Within MACE-MPA-0 (machine-learned potential), Mo2VSnS8 (molybdenum vanadium tin sulfide) (Imm2, no. 44) (remark: doubtful: it includes the strain energy of another functional's geometry) is found to have a ΔHf of -0.57 eV atom⁻¹.
Within DFT-HSE06, KTi3O6 (potassium titanium oxide) (P21/m, no. 11) (remark: doubtful: it includes the strain energy of another functional's geometry) is found to have a ΔHf of -2.95 eV atom⁻¹.
the Ta-Mo-W compound TaMo2W6 (Imm2, no. 44) was studied in DFT-PBEsol, where its ΔHf equals -0.06 eV atom⁻¹.
ScBi3S6 (scandium bismuth sulfide) (P21/m, no. 11) was studied in PET-OMAD-S+D3(BJ) (machine-learned potential), where its ΔHf equals -0.87 eV atom⁻¹.
Within SevenNet-0 (machine-learned potential), Ba4Zn2As2BiSb (Pm, no. 6) is found to have a ΔHf of -0.91 eV atom⁻¹.
Within DFT (LDA), Pb2Bi2S5 (lead bismuth sulfide) (P-3m1, no. 164) (remark: doubtful: it includes the strain energy of another functional's geometry) is found to have a ΔHf of -0.51 eV atom⁻¹.
Cu2InGaSe4 (I-4) was studied in DFT-HSE06, where its ΔHf equals -0.52 eV atom⁻¹.
Pb3Se2Te (P2/m, no. 10) was studied in PET-OMAD-S (machine-learned potential), where its ΔHf equals -0.46 eV atom⁻¹.